DFT results

bare, unpassivated (-111) surface of the monoclinic polymorph of ZrO2, surface Zr atom (bonded to 5 O, and to O of the adsorbate; 1.0 Å below the adsorbate-free surface's top heavy atom) beside reacted tBuOH (split into C4H9O (on Zr) and H (on O)), at a coverage of 0.75/nm² by HSE06 ΔSCF on r²SCAN+rVV10 geometries (remark: its lab check passed, but had no case like this; its calibration, in a metal, may not carry over; other products may be lower; less sure for a transition metal in a compound) -> Zr 3d5/2 binding energy (referenced to the vacuum level of the adsorbate-free surface, calibrated to one measured line) 186.63 eV
4H-SiC(0001) with a monolayer of OH (one on each top Si site), Zr atom (bonded to 4 N, and to O of the surface) of intact adsorbed Zr(NMe2)4, at a coverage of 1.02/nm² by PBEsol ΔSCF on r²SCAN+rVV10 geometries (remark: its lab check passed, but had no case like this; an idealized termination; its calibration, in a metal, may not carry over; at best metastable, as a reacted form is lower; less sure for a transition metal in a compound) -> Zr 3d5/2 binding energy (referenced to the vacuum level of the adsorbate-free surface, calibrated to one measured line) 185.04 eV
pristine bixbyite-type In2O3(111), Zr atom (in Cl3Zr; bonded to 3 Cl, and to 3 O of the surface) of reacted ZrCl4 (split into Cl3Zr (on In and O) and Cl (on In)), at a coverage of 0.56/nm² by PBEsol ΔSCF on r²SCAN+rVV10 geometries (remark: its lab check passed, but had no case like this; its calibration, in a metal, may not carry over; other products may be lower; less sure for a transition metal in a compound) -> Zr 3d5/2 binding energy (referenced to the vacuum level of the adsorbate-free surface, calibrated to one measured line) 187.02 eV
clean (001)-oriented C54 TiSi2 surface, Zr atom (bonded to 3 N and 5 C, and to Si of the surface) of intact adsorbed ZrCp(NMe2)3, at a coverage of 0.64/nm² by PBEsol ΔSCF on r²SCAN+rVV10 geometries (remark: its lab check passed, but had no case like this; the thin slab distorts; the surface is metastable, as it has a lower form; its calibration, in a metal, may not carry over; at best metastable, as a reacted form is lower; less sure for a transition metal in a compound) -> Zr 3d5/2 binding energy (referenced to the Fermi level, calibrated to one measured line) 180.83 eV
bare, unpassivated (-111) surface of the monoclinic polymorph of HfO2, Zr atom (in C9H17N2Zr; bonded to 2 N and 5 C, and to 2 O of the surface) of the adsorbed product of the step ZrCp(NMe2)3 → Zr(C5H5)(NMe2)2* + NMe2*, at a coverage of 0.76/nm² by PBEsol ΔSCF on r²SCAN+rVV10 geometries (remark: its lab check passed, but had no case like this; its calibration, in a metal, may not carry over; the product may have lower forms; less sure for a transition metal in a compound) -> Zr 3d5/2 binding energy (referenced to the vacuum level of the adsorbate-free surface, calibrated to one measured line) 186.37 eV
β-Si3N4(0001) with 6.0 NH2 and 6.0 NH per nm², Zr atom (in a molecule with no bond to the surface; bonded to 3 N and 5 C) of intact adsorbed ZrCp(NMe2)3, coverage 0.67 per nm² by r²SCAN ΔSCF on r²SCAN+rVV10 geometries (remark: its lab check passed, but had no case like this; its calibration, in a metal, may not carry over; less sure for a transition metal in a compound) -> Zr 3d5/2 binding energy (referenced to the vacuum level of the adsorbate-free surface, calibrated to one measured line) 184.90 eV